Computed values

cubic MgO (Fm-3m, #225), oxygen recoil atom, individual trajectory, 184-atom cell, T = 0 K, struck atom bound to 6 Mg atoms and given 42.8 eV of kinetic energy, directed about 3° from [211] and 33° from the direction of a bonding partner, Mg atom 1.8 Å forward along the recoil axis at a lateral offset of 1.1 Å; r2SCAN molecular dynamics; t(E_pot,max) 62.4 fs; distance of the primary knock-on atom (PKA) from its initial position when the potential energy is highest 2.95 angstrom; Mg–Mg distance of closest approach in the simulation cell 1.74 angstrom; minimum Mg–O pair separation r_min attained in the simulation box 1.20 angstrom; O–O distance of closest approach in the simulation cell 1.20 angstrom
AlF3, recoiling Al atom, α-AlF3 structure, bonded to 6 F, 176-atom cell at 0 K, kicked along [1 -0.81 -0.19 0.09], 38° from pointing at a bonded neighbour, on a line that passes 1.0 Å from the F atom 3.4 Å ahead, one trajectory after a recoil of 42.8 eV; r2SCAN molecular dynamics; t(E_pot,max) 46.9 fs; distance of the primary knock-on atom (PKA) from its initial position when the potential energy is highest 3.20 angstrom; Al–Al distance of closest approach in the simulation cell 2.28 angstrom; minimum Al–F pair separation r_min attained in the simulation box 1.27 angstrom; F–F distance of closest approach in the simulation cell 1.70 angstrom
InGaZnO4, oxygen recoil atom, layered, Ga/Zn-ordered structure, axes b < a < c, bonded to 3 In and 1 Zn, 182-atom cell at 0 K, kicked along [0.54 -0.85 1], 38° from pointing at a bonded neighbour, on a line that passes 0.7 Å from the O atom 4.7 Å ahead, one trajectory after a recoil of 18.8 eV; r2SCAN molecular dynamics (remark: may be off, as a trajectory didn't conserve energy well); t(E_pot,max) 37.5 fs; distance of the primary knock-on atom (PKA) from its initial position when the potential energy is highest 3.28 angstrom; Ga–Ga distance of closest approach in the simulation cell 2.80 angstrom; minimum Ga–In pair separation r_min attained in the simulation box 3.03 angstrom; minimum Ga–O pair separation r_min attained in the simulation box 1.55 angstrom; minimum Ga–Zn pair separation r_min attained in the simulation box 2.76 angstrom